DFT results

formula; symmetry; system; method; remark; result
Ba3Sc2Bi4; C2/m; -; DFT (r2SCAN); -; formation energy per atom -1.02 eV/atom
MoBaSbO₆; P312; neutral interstitial Ba, 27-atom simulation cell; DFT (r2SCAN); -; electronic density of states near the Fermi level (within about 0.4 eV) 0.290 states/eV per atom
Cu₄YP₂; P4₂/mnm; -; r²SCAN+SOC; -; electronic density of states near the Fermi level (within about 0.4 eV) 0.263 states/eV per atom
CuAu₂Sr; R3̄m; Ag on the Cu site, 1-in-8 replacement; DFT (PBEsol); -; electronic density of states near the Fermi level (within about 0.4 eV) 0.303 states/eV per atom
CoFeMn₃Ge₃; P6₃22; -; DFT (PBEsol); -; magnetization M 1.32 μ_B/atom
SnPt3S5Te3; P1; Se substituting for Te (site 3 of 3), 1 in 6; HSE06+D3(BJ); -; electronic density of states near the Fermi level (within about 0.4 eV) 0.077 states/eV per atom
Co₆NbTi; P6̄m2; W on the Nb site, 1-in-6 replacement; hybrid DFT (HSE06); -; electronic density of states near the Fermi level (within about 0.4 eV) 0.520 states/eV per atom
GaCuSiSe₄; I4̄; Zn on the Ga site, 1-in-5 replacement; hybrid DFT (HSE06); -; "theoretical largest energy gap near the Fermi level 2.619 eV; theoretical energy of the lowest unoccupied state relative to the highest occupied state 0.000 eV"
In4Sb3Se; I-42m; Ge substituting for Sb (site 2 of 2), 1 in 12; hybrid DFT (HSE06); -; ΔE_sub -0.25 eV
Ruddlesden-Popper SnBa₂O₄; -; As on the O site (next to 1 Sn), 1-in-20 replacement; PBEsol+SOC; -; "net μ_spin per cell 0.996 μ_B; maximum atom-resolved spin moment 0.321 μ_B; maximum absolute m_orb over all atomic sites 0.220 μ_B"
ZrSc₂O; Cmmm; neutral O vacancy, 36-atom simulation cell; HISS; -; electronic density of states near the Fermi level (within about 0.4 eV) 0.597 states/eV per atom
InAlO2; R-3m; Ti substituting for Al, 1 in 7; DFT (r2SCAN); -; "cell length a 2.917 Å; unit-cell edge length c 19.82 Å; mean distance between the dopant and its 6 nearest neighbours 1.978 Å; change in cell volume per atom 3.842 %"
V₂NiO₆(010) slab; Amm2; 5.3 Å thick; hybrid DFT (HSE06); -; theoretical energy band gap 3.82 eV
Zn₂Cd₆SSe₇; P3m1; neutral Zn on the Cd site (site 3 of 6), relative to the pure elements, supercell of 48 atoms; SevenNet-l3i5+D3(BJ) (machine-learned potential); -; defect formation energy -0.24 eV
Pt₂FeV(100) slab; Pmmn; 6.4 Å thick; DFT (PBEsol); doubtful; "electronic density of states near the Fermi level (within about 0.2 eV) 0.948 states/eV per atom; spin polarisation in the vicinity of the Fermi level -52.50 %; maximum atom-resolved spin moment 2.861 μ_B"
Sn₃Ge₂Si(100) slab; I4̄m2; 8.6 Å thick hydrogen-passivated film; HSEsol; -; electron affinity 3.38 eV
InPd₂S₃; P3̄m1; P on the S site, 1-in-18 replacement; DFT (PBEsol); -; electronic density of states near the Fermi level (within about 0.4 eV) 0.368 states/eV per atom
Mn2Ga2Se5; P-3m1; sheet, 1 layer; hybrid DFT (HSE06); not the ground state; magnetization M 1.11 μ_B/atom
Ni₈Ti(100) slab; I4/mmm; 14.9 Å thick; DFT (r2SCAN); -; magnetization M 0.43 μ_B/atom
Ag₂V₃SbS₆; P6̄2m; neutral Sb on the Ag site, relative to the pure elements, supercell of 36 atoms; DFT (LDA); doubtful: it includes the strain energy of another functional's geometry; defect formation energy -0.77 eV
Ir₃W; -; (100) film, ~9 Å thick ({0001} of the parent hexagonal lattice), outermost Ir replaced by Ni; DFT (PBEsol); -; electronic density of states near the Fermi level (within about 0.2 eV) 0.905 states/eV per atom
Mo₃Ta₂; R3̄m; -; DFT (r2SCAN); -; electronic density of states near the Fermi level (within about 0.2 eV) 0.444 states/eV per atom
Cr2Ta2C3; P-1; Zr substituting for Ta, 1 in 10; DFT (r2SCAN); -; ΔE_sub -0.62 eV
SnAuYCa; F4̄3m; -; HSE03; -; Poisson's ratio from the Hill-averaged bulk and shear moduli 0.277